DFT results

r2SCAN gives WIrCo2 (space group #38) a volume per atom of 12.7 Å3/atom.

HSE06+D3 predicts that YLuTa2S8 (space group #10) (m/n superlattice, m = 1, n = 1) has a calculated band gap of 0.95 eV.

r2SCAN gives Nb2Cu (space group #140) a D(E) averaged from about 0.4 eV below to about 0.4 eV above E_F of 0.928 states/eV per atom.

HSE06 predicts that RhAuIn4 (space group P4/mmm) has a calculated band gap of 0.00 eV.